Computed values

Task: estimate the r2SCAN on HSE06 geometries result for iron on the magnesium site (Fe_Mg) in magnesium oxide MgO (charge +2, spin 2, about D4h symmetry, nucleus: Fe with 6 O at 1.90 to 2.09 Å, part of the defect and with the most spin) (remark: transition-metal guests' couplings missed their lab check; the orbital term is left out, and may be large).
Answer: A_iso(⁵⁷Fe) -12.8 MHz and axial component T of the ⁵⁷Fe hyperfine tensor (A∥ = a_iso + 2T) 3.40 MHz

Q: What does DD-PBE0 on HSE06 geometries give for silicon on the gallium site paired with iron on the gallium site (Si_Ga–Fe_Ga) in gallium nitride GaN (charge +1, spin 5/2, about C1 symmetry, nucleus: Fe with 4 N at 1.95 to 2.03 Å, part of the defect and with the most spin) (remark: transition-metal guests' couplings missed their lab check; the orbital term is left out, and may be large)?
A: The A_iso(⁵⁷Fe) is -14.3 MHz and the axial component T of the ⁵⁷Fe hyperfine tensor (A∥ = a_iso + 2T) is -0.11 MHz.

Task: estimate the PBEsol on HSE06 geometries result for iron on the titanium site (Fe_Ti) in rutile TiO2 (charge -1, spin 5/2, about D2h symmetry, nucleus: Fe with 6 O at 2.00 to 2.02 Å, part of the defect and with the most spin) (remark: transition-metal guests' couplings missed their lab check; the orbital term is left out, and may be large).
Answer: A_iso(⁵⁷Fe) -16.0 MHz and axial component T of the ⁵⁷Fe hyperfine tensor (A∥ = a_iso + 2T) -0.06 MHz

Q: What does r2SCAN on HSE06 geometries give for Fe on Ga's site next to interstitial Li in beta-Ga2O3 in C2/m (charge +1, spin 5/2, on the Ga site with 6 O at a mean 2.00 Å, about C1 symmetry, nucleus: Fe with 6 O at 1.94 to 2.15 Å, part of the defect and with the most spin) (remark: transition-metal guests' couplings missed their lab check; the orbital term is left out, and may be large)?
A: The A_iso(⁵⁷Fe) is -16.6 MHz and the axial component T of the ⁵⁷Fe hyperfine tensor (A∥ = a_iso + 2T) is 0.13 MHz.